DFT results

At the r2SCAN+SOC level, MgSc5Pt4 intermetallic [P4/mmm, no. 123] shows an electronic DOS in a window of about ±0.4 eV centered on the Fermi energy of 0.655 states/eV per atom.
At the r²SCAN level, K replacing La (15-fold site) in LaPtSn2 intermetallic [P2_1/m, no. 11] (1 in 8) shows an electronic DOS in a window of about ±0.4 eV centered on the Fermi energy of 0.359 states/eV per atom.
At the r²SCAN level, Sr3PtIn3Sn2 intermetallic [P31m, no. 157] shows an electronic DOS in a window of about ±0.4 eV centered on the Fermi energy of 0.381 states/eV per atom.
At the HSE level, PtPd7Ge4Si4 [Cm, no. 8] (far pair) shows an electronic DOS in a window of about ±0.4 eV centered on the Fermi energy of 0.213 states/eV per atom.
According to SOGGA11, Sc replacing Ta (3-fold site) in Ta3AlC2 (tantalum aluminum carbide) [P6_3/mmc, no. 194] (1 in 24) has an electronic DOS in a window of about ±0.4 eV centered on the Fermi energy of 0.258 states/eV per atom.
According to HSE, YRhInGa4 intermetallic [P4/mmm, no. 123] has an electronic DOS in a window of about ±0.4 eV centered on the Fermi energy of 0.240 states/eV per atom.
At the TM level, Ca substituting for Sr in SrMg5 [P6/mmm] (1 in 12) shows an electronic DOS in a window of about ±0.4 eV centered on the Fermi energy of 0.585 states/eV per atom.
At the GGA-PBEsol level, Fe6PdNi5 intermetallic [Cmmm, no. 65] shows an electronic DOS in a window of about ±0.4 eV centered on the Fermi energy of 0.792 states/eV per atom, an electron spin polarization in an energy window around E_F of -32.38 %, a G_H of 99.69 GPa, an E_VRH of 258.1 GPa, a largest local magnetic moment (spin contribution) of 2.717 Bohr magnetons and a Poisson's ratio ν_H in the Hill approximation of 0.294.